Computed values

porous organosilicate glass (SiCOH) with two methyl groups to three Si (modelled as Si27C18O45H54), reaction Si-CH3 + HCl → Si-Cl + CH4 of one molecule with one Si-CH3 bond, at one 1.84 Å bond picked for a low transition state, with the attacked Si bonded to O at 1.62, O at 1.62, O at 1.63 and C at 1.84 Å, and the leaving C to 3 H and 1 Si at angles of 111°, 111° and 112° to the bond / r²SCAN+rVV10 (remark: not checked against measurements; the glass is a bond-switching model) / energy of the pre-reaction complex relative to the gas-phase molecule and the bare glass: -0.39 eV
phosphosilicate glass (PSG) with P:Si = 1:8 (Si$_{32}$P$_4$O$_{74}$ model), reaction P=O + NH3 → P(NH2)-OH of one molecule with one P=O bond, at one 1.45 Å bond picked for a low transition state and for a low product, with the attacked P bonded to 4 O, and the double bond's O to 1 P / rev-vdW-DF2 on r²SCAN+rVV10 geometries (remark: not checked against measurements; the glass is a bond-switching model; other bonds change too) / energy of the pre-reaction complex relative to the gas-phase molecule and the bare glass: -0.72 eV
a-SiO_x with x = 1.5 (simulation cell: Si$_{44}$O$_{66}$), reaction Si-O + H2O → Si-OH + H-O of one molecule with one Si-O bond, attack on Si bonded to 4 O, cleaving one typical 1.63 Å bond to O that bridges 2 Si at 156° / PBE0-D3(BJ) on r²SCAN+rVV10 geometries (remark: not checked against measurements; the glass is a bond-switching model) / energy of the pre-reaction complex relative to the gas-phase molecule and the bare glass: -0.36 eV
Si$_{28}$B$_{24}$N$_{54}$C$_8$H$_{10}$ model of amorphous SiBCN with 8 at.% hydrogen, reaction Si-N + H2O → Si-OH + H-N of one molecule with one Si-N bond, at one representative 1.72 Å Si–N bond, attacked Si coordinated by 3 N and 1 C, leaving N by 1 B and 2 Si at 108° and 117° to that bond / r²SCAN+rVV10 (remark: not checked against measurements; the glass is a bond-switching model; other bonds change too; this glass's gap and easiest reactions may be those of defects) / energy of the pre-reaction complex relative to the gas-phase molecule and the bare glass: 1.83 eV
hydrogenated amorphous SiCN with 21 atomic percent hydrogen (simulated as Si$_{46}$N$_{32}$C$_{26}$H$_{28}$), reaction Si-C + HF → Si-F + H-C of one molecule with one Si-C bond, one site selected for low TS energy, d(Si–C) = 2.03 Å, attacked Si with 2 N and 2 C neighbors, leaving C with 4 Si, ∠Si–C–Si = 112°, 121°, 131° from the attacked bond / r²SCAN+rVV10 (remark: not checked against measurements; the glass is a bond-switching model; this glass's gap and easiest reactions may be those of defects) / energy of the pre-reaction complex relative to the gas-phase molecule and the bare glass: -0.14 eV
amorphous As2Se3, reaction As-Se + H2O → As-OH + H-Se of one molecule with one As-Se bond, at one 2.43 Å bond picked as typical, with the attacked As bonded to 3 Se, and the leaving Se to 2 As at an angle of 98° to the bond / PBE0-D3(BJ) on r²SCAN+rVV10 geometries (remark: not checked against measurements; a learned potential made the glass) / energy of the pre-reaction complex relative to the gas-phase molecule and the bare glass: -0.25 eV
amorphous sp² network of BN, reaction B-N + H2 → B-H + H-N of one molecule with one B-N bond, one bond selected for low E$_{TS}$, r = 1.48 Å, CN(attacked B) = 3 N, CN(leaving N) = 3 B, θ(B–N–B) = 102° and 143° relative to the bond / PBE0-D3(BJ) on r²SCAN+rVV10 geometries (remark: not checked against measurements; the glass is a bond-switching model) / energy of the pre-reaction complex relative to the gas-phase molecule and the bare glass: -0.18 eV
glassy CaMgSi$_2$O$_6$, reaction Si-O + H2O → Si-OH + H-O of one molecule with one Si-O bond, local environment of one typical 1.59 Å bond: 4 O around the attacked Si, 1 Si and 2 Ca around the leaving O, whose remaining bonds make 129° and 130° with that bond / r²SCAN+rVV10 (remark: not checked against measurements; a learned potential made the glass; other bonds change too; the search is unsure in glasses with a metal) / energy of the pre-reaction complex relative to the gas-phase molecule and the bare glass: -0.94 eV
amorphous SiOCN with 11% H (modelled as Si40O40N18C10H14), reaction Si-O + HF → Si-F + H-O of one molecule with one Si-O bond, at one 1.63 Å bond picked for a low transition state, with the attacked Si bonded to 4 O, and the leaving O to 2 Si at an angle of 144° to the bond / rev-vdW-DF2 on r²SCAN+rVV10 geometries (remark: not checked against measurements; the glass is a bond-switching model) / energy of the pre-reaction complex relative to the gas-phase molecule and the bare glass: -0.52 eV
glassy Si$_2$N$_2$O, reaction Si-O + HCl → Si-Cl + H-O of one molecule with one Si-O bond, at one Si–O–Si bridge of 120° chosen for a low-energy transition state and product, scissile bond 1.63 Å, 3 O and 1 N around the attacked Si, 2 Si around the leaving O / r²SCAN on r²SCAN+rVV10 geometries (remark: not checked against measurements; a learned potential made the glass) / energy of the pre-reaction complex relative to the gas-phase molecule and the bare glass: 0.31 eV
glassy ZrO$_2$, reaction Zr-O + H2O → Zr-OH + H-O of one molecule with one Zr-O bond, bond selected as typical, Zr–O distance 2.05 Å, first shell of 6 O for the attacked Zr and 3 Zr for the leaving O, Zr–O–Zr angles involving the bond 99°, 125° / r²SCAN on r²SCAN+rVV10 geometries (remark: not checked against measurements; a learned potential made the glass; other bonds change too; the search is unsure in glasses with a metal) / energy of the pre-reaction complex relative to the gas-phase molecule and the bare glass: 1.17 eV
fluorine-doped silicate glass (SiOF) with 7 at% F (Si$_{36}$F$_8$O$_{68}$ supercell), reaction Si-O + HCl → Si-Cl + H-O of one molecule with one Si-O bond, one representative site, d(Si–O) = 1.6 Å, ∠Si–O–Si = 136°, attacked Si bound to 3 O + 1 F, leaving O to 2 Si / r²SCAN+rVV10 (remark: not checked against measurements; the glass is a bond-switching model) / energy of the pre-reaction complex relative to the gas-phase molecule and the bare glass: 0.81 eV